cubic NiMnTaTi (F4̄3m, no. 216), ε_biax = +0.5% in the (001) plane / r2SCAN (remark: without LO-TO splitting) / highest phonon wavenumber at q = 0 (without LO–TO splitting): 266 cm-1
ZnYSn2 (P4/mmm) / HSE06 / lowest zone-center optical phonon frequency (negative if imaginary): 76.77 cm-1